First-principles data

Compound & System & Theory & Remark & Reaction entropy ΔSr (298 K, 1 bar) [J/(mol K)] & ΔZPVE from reactants to products [kJ/mol] \\
\hline
the gas-phase reaction HfCpCl3 + cyclo[CH2SiH2CH2SiH2] → Hf(CH2SiH2CH2SiH2Cl)CpCl2 & second reactant: a molecular model of a carbosilane ring of two Si; surface modeled: a low-k organosilicate & ωB97X-D3(BJ) & - & -174.8 & 3.9 \\
the gas-phase addition MoO2F2 + CH3OH → Mo(OHCH2O)(OH)F2 & - & ωB97X-D3(BJ) & - & -147.2 & 7.6 \\
gas-phase abstraction Ni(tmeda)Cl2 + SiH3 → Ni(tmeda)Cl + SiH3Cl & tmeda: tetramethylethylenediamine & ωB97X-D3(BJ) & - & 11.7 & 5.5 \\
bimolecular gas-phase abstraction step CH3 + InCl3 → CH3Cl + InCl2 & - & ωB97X-D3(BJ) & - & 14.2 & 17.9 \\
NbCl5 + SiH4 → Nb(SiH3)Cl4 + HCl (silylation, gas phase) & - & ωB97X-D3(BJ) & - & 22.0 & -1.6 \\
WO2Cl2 + Si2H6 → WO2(SiH3)Cl + SiH3Cl (silylation, gas phase) & - & ωB97X-D3(BJ) & - & 13.6 & 1.3 \\
NiCl2 + Si2H6 → Ni(SiH3)Cl + SiH3Cl (silylation, gas phase) & - & ωB97X-D3(BJ) & - & 28.4 & 0.5 \\
the gas-phase protolysis IrF6 + HN(CH3)2 → Ir(N(CH3)2)F5 + HF & - & ωB97X-D3(BJ) & spin-contaminated & -8.3 & -13.4 \\